Within hybrid DFT (HSE06), La6Pd6Ag6Al11Ga (space group Cmm2) is found to have a density of states N(E) averaged over approximately EF ± 0.4 eV of 0.532 states/eV per atom.
Within rVV10, a neutral Te vacancy (site 4 of 4) in Hf2NbSe2Te4 (space group P3m1) (36-atom cell) is found to have a density of states N(E) averaged over approximately EF ± 0.4 eV of 0.481 states/eV per atom.